When Y2GeSnO7 (space group Cm) (-1.5% biaxial strain parallel to (010)) is calculated with optB88-vdW (remark: doubtful: it includes the strain energy of another functional's geometry), the total energy per atom referenced to zero strain is 2.925 meV atom⁻¹.

We ran PET-OMat-S (machine-learned potential) on InGa2N3 (space group P3m1) (-2% biaxial strain parallel to (0001)) and found that its total energy per atom referenced to zero strain is 10.16 meV atom⁻¹ and its direction-averaged in-plane stress σip (positive for tension) is -6.508 GPa.

When ordered Sn0.25Si0.75O2 (space group Cmmm) (uniaxial strain ε = +2.4% along [100]) is calculated with rigid-ion Morse (force field), the total energy per atom referenced to zero strain is 5.327 meV atom⁻¹ and the uniaxial stress (+ tensile, − compressive) is 7.531 GPa.

When CdSn3S4 (space group R-3m) (uniaxial strain ε = +1.5% along [0001]) is calculated with PBE, the total energy per atom referenced to zero strain is 0.904 meV atom⁻¹ and the uniaxial stress (+ tensile, − compressive) is 0.853 GPa.